Simulation summary

FSG (SiOF) with 7 at.% F (modeled as Si<sub>36</sub>F<sub>8</sub>O<sub>68</sub>), reaction Si-F + NH3 → Si-NH2 + HF of one molecule with one Si-F bond, at one 1.58 Å bond picked for a low transition state, with the attacked Si bonded to F at 1.58, O at 1.60, O at 1.61 and O at 1.62 Å, and the leaving F to Si at 1.58 Å, the 2nd of 2 such, in the product; r²SCAN+rVV10 (remark: the glass is a bond-switching model); interatomic distance from the attacked Si center to the N of the reacting molecule 1.68 Å
Si<sub>44</sub>N<sub>62</sub>H<sub>26</sub> model of a-SiN:H with 20% hydrogen content, reaction Si-H + NH3 → Si-NH2 + H2 of one molecule with one Si-H bond, at one 1.48 Å bond picked for a low transition state, with the attacked Si bonded to H at 1.48, N at 1.78, N at 1.81 and N at 1.82 Å, and the leaving H to 1 Si, in the product; r²SCAN+rVV10 (remark: the glass is a bond-switching model); interatomic distance from the attacked Si center to the N of the reacting molecule 1.72 Å